Simulation summary

formula & case & method & remark & result \\
\hline
oxygen vacancy in low-density amorphous InGaZnO$_4$ (4.75 g/cm³) & structure 5, 168 atoms per cell & r²SCAN & a learned potential made the glass; not checked against measurements & mean ΔE over all O sites (local relaxation only, reference: most stable form found), charge +2 1.51 eV; standard deviation of the energy over all O sites at charge +2, each only locally relaxed 0.81 eV \\
interstitial H in amorphous In-Ga-Zn oxide (In:Ga:Zn = 1:3:2) & 168-atom sample no. 8 & r²SCAN & a learned potential made the glass; not checked against measurements & ⟨E⟩ over all O sites minus E of the most stable configuration found, charge state +1 0.82 eV; spread (standard deviation) of the site energies over all O sites, charge state +1 0.32 eV \\
vacant O site in amorphous In–Ga–Zn oxide (In:Ga:Zn = 2:1:1) & structure 7, 171 atoms per cell & r²SCAN & a learned potential made the glass; not checked against measurements & mean ΔE over all O sites (local relaxation only, reference: most stable form found), charge +2 1.68 eV; standard deviation of the energy over all O sites at charge +2, each only locally relaxed 0.68 eV \\